Computed values

At the HSE06 level, CsCuTe (space group P-6m2) shows a calculated smallest direct gap of 1.577 eV. At the r²SCAN level, Ac2AsH2Br (space group P-3m1) shows an orientationally averaged electronic relative permittivity εr,∞ of 6.763 and a long-wavelength index of refraction (isotropic average) of 2.601. At the PBEsol level, Sr2Au2NiO2Se2 (space group I4/mmm) (lattice fixed to that of Sr2Ag2NiO2Se2) (remark: without LO-TO splitting) shows an ω_max(Γ) of 424 1/cm. At the r²SCAN level, Sn2CGe (space group I-42d) shows a formation enthalpy of 0.50 eV/atom. At the PBEsol level, O3-LiMoO2 (at p = 2 GPa) (remark: without LO-TO splitting) shows an ω_max(Γ) of 660 1/cm. According to r²SCAN, CaMn2P2 (space group P-3m1) (-1.5% axial strain in the [0001] direction) has a softest optical mode frequency at q = 0 (negative if unstable) of 134.3 1/cm. According to r²SCAN, CdPbF6 (space group R-3) has a mass density of 7.414 g cm⁻³, an avg. NN distance rNN of 2.136 Å, a cell parameter a of 6.837 Å, a cell length c of 7.197 Å and a Cd-site bond length averaged over the 12 nearest neighbours of 2.613 Å. At the r²SCAN level, Ra3SrTe4 (space group Cmmm) shows a directional harmonic mean hole mass ⟨1/mh*⟩⁻¹ of 0.425 mₑ. At the PBEsol level, RbLiMgSe2 (space group I-4m2) shows a softest optical mode frequency at q = 0 (negative if unstable) of 54.44 1/cm, an orientationally averaged electronic relative permittivity εr,∞ of 4.342, a long-wavelength index of refraction (isotropic average) of 2.084 and an optical anisotropy Δn (ne − no) of -0.080. According to PBEsol, K3RbCl4 (space group Cmmm) has a static dielectric constant ε0 of 5.4. At the HISS level, CaTlSeBr (space group R3m) shows a calculated smallest direct gap of 3.506 eV. At the r²SCAN level, HfMoSe2Te2 (space group P3m1) shows a D(E) averaged from about 0.2 eV below to about 0.2 eV above EF of 0.314 states/eV per atom. At the rev-vdW-DF2 level, ZrSn3Te7Se (space group Pm) (remark: doubtful: it includes the strain energy of another functional's geometry) shows a formation enthalpy of -0.30 eV/atom. At the BLYP level, LaRhSi (space group P4/nmm) shows a softest optical mode frequency at q = 0 (negative if unstable) of 90.36 1/cm. At the HSE06 level, Pt3Ir3GeSi2 (space group P-62m) shows a calculated bandgap of 0.00 eV. According to HSE06, BaCuAs2 (space group R-3m) has a formation enthalpy of -0.42 eV/atom.